Calculated properties

1. Sr$_{2}$TeF$_{2}$ in #139, electrons: HSE06+SOC Seebeck coefficient at 300 K and a carrier concentration of 1e+18 cm⁻³ -601 μV/K, Seebeck coefficient at 300 K and a carrier concentration of 1e+19 cm⁻³ -403 μV/K, Seebeck coefficient at 300 K and a carrier concentration of 1e+20 cm⁻³ -208 μV/K, Seebeck coefficient at 300 K and a carrier concentration of 1e+21 cm⁻³ -48 μV/K
2. normal spinel magnesium gallate, holes: HSE06+SOC Seebeck coefficient at 300 K and a carrier concentration of 1e+18 cm⁻³ 804 μV/K, Seebeck coefficient at 300 K and a carrier concentration of 1e+19 cm⁻³ 606 μV/K, Seebeck coefficient at 300 K and a carrier concentration of 1e+20 cm⁻³ 412 μV/K, Seebeck coefficient at 300 K and a carrier concentration of 1e+21 cm⁻³ 239 μV/K
3. BiGaZrO5 in C2/c, holes: r2SCAN+SOC Seebeck coefficient at 300 K and a carrier concentration of 1e+18 cm⁻³ 517 μV/K, Seebeck coefficient at 300 K and a carrier concentration of 1e+19 cm⁻³ 321 μV/K, Seebeck coefficient at 300 K and a carrier concentration of 1e+20 cm⁻³ 145 μV/K, Seebeck coefficient at 300 K and a carrier concentration of 1e+21 cm⁻³ 74 μV/K
4. alpha-lithium metaaluminate in #166, electrons: r2SCAN+SOC Seebeck coefficient at 300 K and a carrier concentration of 1e+18 cm⁻³ -413 μV/K, Seebeck coefficient at 300 K and a carrier concentration of 1e+19 cm⁻³ -222 μV/K, Seebeck coefficient at 300 K and a carrier concentration of 1e+20 cm⁻³ -73 μV/K
5. Sc$_{2}$Rh$_{5}$SiB$_{2}$ in #127, holes: HSE06+SOC Seebeck coefficient at 300 K and a carrier concentration of 1e+18 cm⁻³ -9 μV/K, Seebeck coefficient at 300 K and a carrier concentration of 1e+19 cm⁻³ -9 μV/K, Seebeck coefficient at 300 K and a carrier concentration of 1e+20 cm⁻³ -10 μV/K, Seebeck coefficient at 300 K and a carrier concentration of 1e+21 cm⁻³ -14 μV/K
6. KMgBi in #129, electrons: r2SCAN+SOC (remark: The undoped crystal's own electrons and holes change the coefficient by 10 μV/K or more up to 10¹⁸ per cm³ at 900 K, and the second set's often at heavier doping and lower temperature too. Those values hang on the gap, and on giving electrons and holes the same relaxation time. r2SCAN usually makes a gap too narrow. HSE06 gives these bands a gap of 0.46 eV) Seebeck coefficient at 300 K and a carrier concentration of 1e+18 cm⁻³ -182 μV/K, Seebeck coefficient at 300 K and a carrier concentration of 1e+19 cm⁻³ -59 μV/K
7. KHC$_{3}$O$_{2}$ in #14, electrons: HSE06+SOC (remark: The electrons are so heavy that they may hop rather than move in bands, which the calculation assumes) Seebeck coefficient at 300 K and a carrier concentration of 1e+18 cm⁻³ -744 μV/K, Seebeck coefficient at 300 K and a carrier concentration of 1e+19 cm⁻³ -546 μV/K, Seebeck coefficient at 300 K and a carrier concentration of 1e+20 cm⁻³ -347 μV/K, Seebeck coefficient at 300 K and a carrier concentration of 1e+21 cm⁻³ -145 μV/K
8. chalcopyrite lithium gallium telluride, electrons: r2SCAN+SOC Seebeck coefficient at 300 K and a carrier concentration of 1e+18 cm⁻³ -564 μV/K, Seebeck coefficient at 300 K and a carrier concentration of 1e+19 cm⁻³ -367 μV/K, Seebeck coefficient at 300 K and a carrier concentration of 1e+20 cm⁻³ -187 μV/K, Seebeck coefficient at 300 K and a carrier concentration of 1e+21 cm⁻³ -73 μV/K
9. wurtzite zinc(II) sulfide, electrons: r2SCAN+SOC Seebeck coefficient at 300 K and a carrier concentration of 1e+20 cm⁻³ -31 μV/K
10. yttrium oxynitrate (YO(NO$_{3}$)) in #54, electrons: HSE06+SOC (remark: The electrons are so heavy that they may hop rather than move in bands, which the calculation assumes) Seebeck coefficient at 300 K and a carrier concentration of 1e+18 cm⁻³ -788 μV/K, Seebeck coefficient at 300 K and a carrier concentration of 1e+19 cm⁻³ -589 μV/K, Seebeck coefficient at 300 K and a carrier concentration of 1e+20 cm⁻³ -391 μV/K, Seebeck coefficient at 300 K and a carrier concentration of 1e+21 cm⁻³ -189 μV/K
11. SrRh$_{2}$(SeO$_{3}$)$_{4}$ in #10, holes: r2SCAN+SOC Seebeck coefficient at 300 K and a carrier concentration of 1e+18 cm⁻³ 693 μV/K, Seebeck coefficient at 300 K and a carrier concentration of 1e+19 cm⁻³ 495 μV/K, Seebeck coefficient at 300 K and a carrier concentration of 1e+20 cm⁻³ 299 μV/K, Seebeck coefficient at 300 K and a carrier concentration of 1e+21 cm⁻³ 109 μV/K
12. BaAgInF6 in P312, holes: r2SCAN+SOC (remark: The holes are so heavy that they may hop rather than move in bands, which the calculation assumes) Seebeck coefficient at 300 K and a carrier concentration of 1e+18 cm⁻³ 835 μV/K, Seebeck coefficient at 300 K and a carrier concentration of 1e+19 cm⁻³ 637 μV/K, Seebeck coefficient at 300 K and a carrier concentration of 1e+20 cm⁻³ 438 μV/K, Seebeck coefficient at 300 K and a carrier concentration of 1e+21 cm⁻³ 240 μV/K